Simulation summary

PbB2ZrO6 (R-3) (at 4 GPa) was studied in GLLB-SC, where its calculated E_gap equals 6.84 eV.

Ca3YTe4 (Cmmm, #65) was studied in DFT-HSE06, where its calculated E_gap equals 0.00 eV.

Within PET-OMat-S (machine-learned potential), Ni2AuIn2 (P3m1, #156) is found to have a formation energy of -0.15 eV per atom.

Bi2YS4Cl (C2/m) was studied in DFT-HSE06, where its calculated E_gap equals 2.51 eV.